CsCl-type GdAl: theory against experiment

### Lattice constant a
| source | value | notes |
|---|---|---|
| DFT (PBEsol) | 3.582 Å | calculated |
| experiment | 3.721 Å | CsCl type, X-ray diffraction |

### Density
| source | value | notes |
|---|---|---|
| DFT (PBEsol) | 6.656 g/cm³ | calculated |
| experiment | 5.937 g/cm³ | cubic, X-ray density |